When rhombohedral Ba2PdZn6Al [R-3m] is calculated with r2SCAN, the colour CIELAB (L*) is 82, the colour CIELAB (a*) is -3, the colour CIELAB (b*) is 2 and the colour CIELAB (C*) is 4.
We ran r2SCAN+rVV10 on monoclinic AsSeCl [P2_1/c] and found that its volume is 26 Å³/atom.